Q: What does PBEsol give for Nb4VRh5 in P4/mmm, No. 123 (biaxially strained by +1.5% in the (001) plane) (remark: doubtful)?
A: The strain-induced change in total energy is 7.241 meV atom⁻¹.

Q: What does EAM (force field) give for Ta3W13 in Amm2, No. 38 ([010] axis strained uniaxially by +2%)?
A: The strain-induced change in total energy is 7.220 meV atom⁻¹ and the stress along the uniaxial loading direction (positive for tension) is 7.176 GPa.

Task: estimate the r2SCAN+D3(BJ) result for RuBi4Br2 in I4/m, No. 87 (ε_biax = +3% in the (110) plane, all other strains zero).
Answer: strain-induced change in total energy 9.511 meV atom⁻¹ and mean in-plane stress (negative in compression) 1.554 GPa

Q: What does PET-OMat-S (machine-learned potential) give for Cr3FeCo4 in I4/mmm (-3% biaxial strain in the (001) plane)?
A: The strain-induced change in total energy is 15.22 meV atom⁻¹ and the mean in-plane stress (negative in compression) is -8.758 GPa.

Task: estimate the PET-OMAD-S (machine-learned potential) result for BaGe2As2 in P4_2mc, No. 105 (+1.5% shear deformation between [001] and [100]).
Answer: strain-induced change in total energy 0.496 meV atom⁻¹ and tangential stress 0.415 GPa

Task: estimate the r²SCAN result for Ba4Zn2PNAs2 in Pm, No. 6 (ε_biax = -1.5% in the (001) plane, all other strains zero).
Answer: strain-induced change in total energy 4.391 meV atom⁻¹ and mean in-plane stress (negative in compression) -1.558 GPa

Q: What does SevenNet-l3i5 (machine-learned potential) give for W3Au in Pm-3n, No. 223 ([111] axis strained uniaxially by +0.8%)?
A: The strain-induced change in total energy is 0.316 meV atom⁻¹ and the stress along the uniaxial loading direction (positive for tension) is 0.737 GPa.

Q: What does PET-MAD-S 1.6+D3(BJ) (machine-learned potential) give for CdZn5Se4Te2 in P31m, No. 157 (biaxially strained by -1.6% in the (0001) plane)?
A: The strain-induced change in total energy is 4.501 meV atom⁻¹ and the mean in-plane stress (negative in compression) is -1.835 GPa.